- wolframite-type ScTaO4 (P2/c): r²SCANh total magnetic moment per atom 0.00 μB/atom
- BaV3O8 (P21/m): r²SCAN+U+rVV10 total magnetic moment per atom 0.00 μB/atom
- NaCaBN2 (I-4m2): r²SCAN total magnetic moment per atom 0.00 μB/atom
- La2WO6 (I-42m): PBE0 total magnetic moment per atom 0.00 μB/atom
- MgAl2GeN4 (I-42m): HSE total magnetic moment per atom 0.00 μB/atom
- cubic antiperovskite Ca3GeO: r²SCAN total magnetic moment per atom 0.00 μB/atom
- KLi2YI6 (R3): r²SCAN+rVV10 total magnetic moment per atom 0.00 μB/atom
- SiNCl (Pca21): r²SCAN total magnetic moment per atom 0.00 μB/atom
- CoBe3 (I4/mmm): r²SCAN total magnetic moment per atom 0.25 μB/atom
- Ca3AlAs3 (Pnma): r²SCAN total magnetic moment per atom 0.00 μB/atom
- BaAg2S2 (P-3m1): r²SCAN+rVV10 total magnetic moment per atom 0.00 μB/atom
- vivianite-type Ni3(PO4)2·8H2O: r²SCAN+U+rVV10 total magnetic moment per atom 0.00 μB/atom